Calculated properties

ωB97M-V/SMD//B3LYP-D4 with no outer waters run on [TeO(H₃SiO₄)(OH)₄]− in water, octahedral, singlet, ligand bound by 1 O, protonated at O ×3; ligand, in any protonation state: silicate finished: Te partial atomic charge (IAO) = 2.80 e, IAO-derived net charge of bound H₃SiO₄ = -0.69 e, mean IAO fragment charge per hydroxido ligand = -0.51 e, IAO atomic charge of the oxido ligand = -1.09 e, max q_IAO(H) = 0.423 e
ωB97M-V/SMD//B3LYP-D4 with no outer waters run on neutral complex [TeF(OH)₃(H₂O)] in water, distorted square pyramidal, singlet finished: Te partial atomic charge (IAO) = 2.15 e, fluorine ligand partial charge from intrinsic atomic orbital analysis = -0.72 e, aqua ligand charge (IAO) = 0.06 e, mean IAO fragment charge per hydroxido ligand = -0.50 e, max q_IAO(H) = 0.421 e
ωB97M-V/SMD//B3LYP-D4 with no outer waters run on [TeF₆]²⁻ anion in water, octahedral, singlet finished: Te partial atomic charge (IAO) = 2.33 e, mean IAO charge of the coordinated fluorine atoms = -0.72 e
ωB97M-V/SMD//B3LYP-D4 with no outer waters run on [TeO(C₂H₃O₂)(OH)₄]− in water, octahedral, singlet, ligand bound by 1 carboxyl O; ligand, in any protonation state: acetate finished: Te partial atomic charge (IAO) = 2.77 e, intrinsic atomic orbital charge on the acetate ligand = -0.57 e, mean IAO fragment charge per hydroxido ligand = -0.52 e, IAO atomic charge of the oxido ligand = -1.14 e, max q_IAO(H) = 0.409 e
ωB97M-V/SMD//B3LYP-D4 with no outer waters run on [TeO₂(OH)₂]²⁻ anion in water, seesaw, singlet finished: Te partial atomic charge (IAO) = 1.91 e, ⟨q_IAO(O_oxo)⟩ = -1.25 e, mean IAO fragment charge per hydroxido ligand = -0.70 e, max q_IAO(H) = 0.359 e
ωB97M-V/SMD//B3LYP-D4 with no outer waters run on neutral complex [TeO(OH)₂(H₂O)] in water, seesaw, singlet finished: Te partial atomic charge (IAO) = 2.05 e, mean IAO fragment charge per hydroxido ligand = -0.50 e, IAO atomic charge of the oxido ligand = -1.12 e, aqua ligand charge (IAO) = 0.07 e, max q_IAO(H) = 0.423 e
ωB97M-V/SMD//B3LYP-D4 with no outer waters run on [TeOF₅]− in water, octahedral, singlet finished: Te partial atomic charge (IAO) = 3.00 e, mean IAO charge of the coordinated fluorine atoms = -0.59 e, IAO atomic charge of the oxido ligand = -1.03 e
ωB97M-V/SMD//B3LYP-D4 with no outer waters run on [TeCl₆]²⁻ anion in water, octahedral, singlet finished: Te partial atomic charge (IAO) = 1.58 e, mean IAO charge of the coordinated chlorine atoms = -0.60 e
ωB97M-V/SMD//B3LYP-D4 with no outer waters run on [TeOF₅(OH)]²⁻ anion in water, pentagonal bipyramidal, singlet finished: Te partial atomic charge (IAO) = 2.90 e, mean IAO charge of the coordinated fluorine atoms = -0.68 e, IAO atomic charge of the oxido ligand = -1.08 e, intrinsic atomic orbital (IAO) charge of the hydroxo ligand = -0.43 e, max q_IAO(H) = 0.418 e